| Formula | Symmetry | Functional | V/N [Å³/atom] |
|---|---|---|---|
| LiY<sub>2</sub>IrO<sub>6</sub> | P2<sub>1</sub>/c | r2SCAN | 11.3 |